DFT results

Compound & System & Method & Remark & Calculated change in the band gap on doping (between the host-like band edges) [eV] \\
\hline
R3m-phase InGaZnO$_{4}$ doped on the In site at Ce/(Ce + In) = 25 at.% (3.1×10²¹ Ce atoms/cm³) & crystal with Ga and Zn in separate layers, periodic array of neutral dopants, at the undoped r2SCAN lattice, no spin-orbit coupling & TASK on r2SCAN geometries & the same calculation in HSE06 missed its lab check; dopant states pin the Fermi level, so the carrier count is an estimate & 0.282 \\
Nb-doped 2H-MoS$_{2}$ (P63/mmc, 12.5% of Mo sites substituted, 2.3×10²¹ cm⁻³) & bulk layered crystal, periodic array of neutral dopants, at the undoped r2SCAN+rVV10 lattice, no spin-orbit coupling & r2SCAN on r2SCAN+rVV10 geometries & the same calculation in HSE06 missed its lab check & -0.129 \\
Bi-doped GaAs (F-43m, 6.25% of As sites substituted, 1.4×10²¹ cm⁻³) & periodic array of neutral dopants, at the undoped r2SCAN lattice, no spin-orbit coupling & DFT (r2SCAN) & the same calculation in HSE06 missed its lab check & -0.101 \\
P6_3mc ZnO with a substitutional Al_Zn concentration of 5.9×10²⁰ cm⁻³ (1.39% of Zn sites) & periodic array of neutral dopants, at the undoped r2SCAN lattice, no spin-orbit coupling & TASK on r2SCAN geometries & the same calculation in HSE06 missed its lab check & -0.015 \\
P63mc GaN containing 1.2×10²¹ cm⁻³ of Mg_Ga substitutional defects (2.78% of Ga sites) & periodic array of neutral dopants, at the undoped r2SCAN lattice, no spin-orbit coupling & TASK on r2SCAN geometries & the same calculation in HSE06 missed its lab check & 0.041 \\
R3m-phase InGaZnO$_{4}$ doped on the Ga site at Sn/(Sn + Ga) = 25 at.% (3.1×10²¹ Sn atoms/cm³) & crystal with Ga and Zn in separate layers, periodic array of neutral dopants, at the undoped r2SCAN lattice, no spin-orbit coupling & HSE06 on r2SCAN geometries & this method missed its lab check & -0.561 \\
F-43m 3C-SiC with Al impurities filling 3.12% of the Si sites (N_Al = 1.5×10²¹ cm⁻³) & periodic array of neutral dopants, at the undoped r2SCAN lattice, no spin-orbit coupling & TASK on r2SCAN geometries & the same calculation in HSE06 missed its lab check & -0.010 \\
heavily doped Ge (Fd-3m) with As substituting for 1.56% of the host atoms (6.8×10²⁰ cm⁻³) & periodic array of neutral dopants, at the undoped r2SCAN lattice, no spin-orbit coupling, conduction band edge taken at L & TASK on r2SCAN geometries & the same calculation in HSE06 missed its lab check; the band edge that is followed isn't the host's outermost in this method & -0.027 \\